We ran r²SCAN+rVV10 on Br6NpSe4 (No. 2) and found that its per-atom electron population of the occupied Np(6d) states is 2.2, its per-atom electron population of the occupied Np(5f) states is 3.9, its occupied Np 5f band centre relative to the VBM is -0.87 eV, its per-atom electron population of the occupied Se(4p) states is 3.8, its per-atom electron population of the occupied Br(4p) states is 5.3 and its occupied Br 4p band centre relative to the VBM is -1.86 eV.